Simulation summary

We ran r²SCAN+rVV10 on BrInO in Pmmn and found that its lowest optical vibration at Γ is 50 cm⁻¹ and its highest vibration at Γ, with the longitudinal shift is 631 cm⁻¹.

We ran r²SCAN+rVV10 on As₂Mg₄Se in R-3m and found that its lowest optical vibration at Γ is 68 cm⁻¹, its highest vibration at Γ, with the longitudinal shift is 342 cm⁻¹ and its mean frequency of the polar vibrations is 129 cm⁻¹.

When Br₃ClZn in C2/c is calculated with r²SCAN+rVV10, the lowest optical vibration at Γ is 4 cm⁻¹ and the highest vibration at Γ, with the longitudinal shift is 313 cm⁻¹.

When AgBiCdSe₃ in P3m1 is calculated with r²SCAN+rVV10, the lowest optical vibration at Γ is 26 cm⁻¹ and the top vibration frequency is 177 cm⁻¹.

When O₁₃Re₂S₂ in Pbcm is calculated with r²SCAN+rVV10, the lowest optical vibration at Γ is -8 cm⁻¹, the highest vibration at Γ, with the longitudinal shift is 1425 cm⁻¹ and the least principal static permittivity is 4.71.

We ran r²SCAN+rVV10 on In₈LuP₉S₃₆ in I-4 and found that its lowest optical vibration at Γ is 15 cm⁻¹, its highest vibration at Γ, with the longitudinal shift is 577 cm⁻¹ and its mean frequency of the polar vibrations is 67 cm⁻¹.

We ran r²SCAN+rVV10 on In₂Se₄Te in I4/m and found that its lowest optical vibration at Γ is 52 cm⁻¹ and its highest vibration at Γ, with the longitudinal shift is 244 cm⁻¹.

When F₄NaY in P3 is calculated with r²SCAN+rVV10, the lowest optical vibration at Γ is 64 cm⁻¹ and the highest vibration at Γ, with the longitudinal shift is 482 cm⁻¹.

When Ca₁₃Mg₈O₄₂Te₇ in R3 is calculated with r2SCAN meta-GGA, the lowest optical vibration at Γ is 32 cm⁻¹, the highest vibration at Γ, with the longitudinal shift is 786 cm⁻¹ and the mean frequency of the polar vibrations is 84 cm⁻¹.

We ran r²SCAN+rVV10 on HgNiS₂ in P2₁/c and found that its lowest optical vibration at Γ is 48 cm⁻¹ and its highest vibration at Γ, with the longitudinal shift is 378 cm⁻¹.

We ran r²SCAN+rVV10 on B₃BiS₆ in P-6c2 and found that its lowest optical vibration at Γ is 7 cm⁻¹ and its highest vibration at Γ, with the longitudinal shift is 989 cm⁻¹.

When Br₂Pb₂S in P-3m1 is calculated with r²SCAN+rVV10, the lowest optical vibration at Γ is 40 cm⁻¹, the highest vibration at Γ, with the longitudinal shift is 235 cm⁻¹ and the mean frequency of the polar vibrations is 63 cm⁻¹.

When GeNaO₅Ta in C2/c is calculated with r²SCAN+rVV10, the lowest optical vibration at Γ is 62 cm⁻¹ and the highest vibration at Γ, with the longitudinal shift is 962 cm⁻¹.

When CsHf₂LiS₅ in Cm is calculated with r²SCAN+rVV10, the lowest optical vibration at Γ is 29 cm⁻¹ and the highest vibration at Γ, with the longitudinal shift is 427 cm⁻¹.

We ran r2SCAN meta-GGA on BaCu2Sb2 in I4/mmm and found that its lowest optical vibration at Γ is -67 cm⁻¹ and its highest vibration at Γ, without the longitudinal shift is 161 cm⁻¹.

When AuLiSe in Cmme is calculated with r²SCAN+rVV10, the lowest optical vibration at Γ is 18 cm⁻¹ and the highest vibration at Γ, with the longitudinal shift is 400 cm⁻¹.

We ran r²SCAN+D4 on CHg₂NS in P-1 and found that its lowest optical vibration at Γ is 23 cm⁻¹ and its highest vibration at Γ, with the longitudinal shift is 2153 cm⁻¹.

When BiISe in Pnma is calculated with r²SCAN+rVV10, the lowest optical vibration at Γ is 23 cm⁻¹ and the highest vibration at Γ, with the longitudinal shift is 194 cm⁻¹.

We ran r²SCAN+rVV10 on K2PtBr4 in P4/mmm and found that its lowest optical vibration at Γ is 56 cm⁻¹ and its highest vibration at Γ, with the longitudinal shift is 233 cm⁻¹.

We ran r²SCAN+rVV10 on F₆KSb in R-3 and found that its lowest optical vibration at Γ is 102 cm⁻¹ and its highest vibration at Γ, with the longitudinal shift is 688 cm⁻¹.

When HgMo3Te2Se4 in P-6m2 is calculated with r²SCAN+rVV10, the lowest optical vibration at Γ is -14 cm⁻¹ and the highest vibration at Γ, with the longitudinal shift is 348 cm⁻¹.

When NaCaSb in P-62m is calculated with r²SCAN+rVV10, the lowest optical vibration at Γ is 72 cm⁻¹ and the highest vibration at Γ, with the longitudinal shift is 228 cm⁻¹.

When PdSe₂Te₃ in P-3m1 is calculated with r²SCAN+rVV10, the lowest optical vibration at Γ is -16 cm⁻¹ and the highest vibration at Γ, without the longitudinal shift is 199 cm⁻¹.

When CdCl2-type Br₂Cd is calculated with r²SCAN+D4, the lowest optical vibration at Γ is 79 cm⁻¹, the highest vibration at Γ, with the longitudinal shift is 181 cm⁻¹ and the least principal static permittivity is 4.14.